{"compound": "regular Si-Si bond with added H and Cl near the interface of SiO2 on Si0.75Ge0.25(001) strained to Si", "system": "within Si0.75Ge0.25, 1.6 Å from interface no. 1", "method": "r2SCAN meta-GGA", "remark": "one site in one model; not checked against measurements", "E_bind (free H and Cl atom reference, >0 = bound), q = 0 in both initial and final states [eV]": 3.99, "binding energy (positive if bound) relative to a free H atom and a free Cl atom (Fermi level at the VBM of Si0.75Ge0.25) [eV]": 3.99, "binding energy (positive if bound) relative to a free H atom and a free Cl atom (Fermi level at mid-gap of Si0.75Ge0.25) [eV]": 3.99, "binding energy (positive if bound) relative to a free H atom and a free Cl atom (Fermi level at the CBM of Si0.75Ge0.25) [eV]": 3.99}